First-principles data

compound	space group	case	theory	result
rubidium telluride Rb<sub>2</sub>Te<sub>5</sub>	C2/m	-	DFT (r2SCAN)	min. optical phonon freq. at Γ (imag. as negative) 42.83 cm^-1; κ<sub>l</sub>,avg (300 K) 0.596 W/(m K); average lattice thermal conductivity of the isotopically pure crystal at room temperature 0.600 W/(m K)
Ge3C	R-3m	+2.4% biaxial strain in the (0001) plane	GFN1-xTB (tight binding)	min. optical phonon freq. at Γ (imag. as negative) 46.98 cm^-1
MgZn<sub>4</sub>S<sub>4</sub>Te	R3m	-	DFT (PBEsol)	min. optical phonon freq. at Γ (imag. as negative) 32.87 cm^-1
Sr<sub>2</sub>TeCl<sub>2</sub>	P-3m1	-	DFT (LDA)	min. optical phonon freq. at Γ (imag. as negative) 86.55 cm^-1